Simulation summary

The etch step *NH2 + *NH → *N + NH3(g) (NH3 forming from NH2 and a neighbouring NH; once the site has reacted with 3 HBr) on adsorbate-free TiN(100) (1.16 nm² cell) was studied in rev-vdW-DF2//r2SCAN+rVV10 (remark: not checked against measurements; other bonds change too; the initial surface may have a lower form; the reference surface relaxed to a lower form), where its reaction energy (to the separated products, at the best site found) equals -0.08 eV.
Within HSE06-D3(BJ)//r2SCAN+rVV10 with a ωB97M-V cluster correction, the etch step (*Ge)GeF3 + HF(g) + H2O(g) → *GeH + GeF4(g) + H2O(g) (HF breaking the last Ge-Ge back bond, with H2O as the proton's relay; once the site has reacted with 2 HF) on H/Ge(111) at a coverage of one H on every top-layer Ge atom (1.25 nm² cell) (remark: not checked against measurements; may include the relief of strain in an etched pit; other bonds change too; the product probably lies well above its usual form) is found to have a reaction energy (from the separated reactants to the separated products) of 1.29 eV.
Within RPBE//rev-vdW-DF2, N$_{2}$* → 2 N* on Al/Ru-terminated RuAl(110) (remark: not checked against measurements) is found to have a reaction energy (each species adsorbed separately) of -0.40 eV.
Within rev-vdW-DF2, the Si$_{3}$H$_{8}$* → SiH$_{3}$SiH$_{2}$SiH$_{2}$* + H* step on Ni-terminated δ-Ni$_{2}$Si(100), indexed with b < a < c, at an Cl precoverage of 5.7 nm⁻² (1.05 nm² cell) (remark: not checked against measurements; an adsorbed state may be short-lived; it may split as it lands; an adsorbate has partly split) is found to have a reaction energy (each species adsorbed separately) of -0.54 eV.